Computed values

Crystal	System	Method	Length of the new Al-As bond in the product [Å]	Length of the new C-Al bond in the product [Å]
clean AlAs(110) surface	reaction Al(CH3)3(g) → Al(CH3)2* + CH3* (dissociative adsorption; Al(CH3)2 goes to the As atom and CH3 to the Al atom) at two bonded surface atoms (bare Al and bare As), surface supercell of 1.36 nm²	r2SCAN+rVV10	2.43	1.96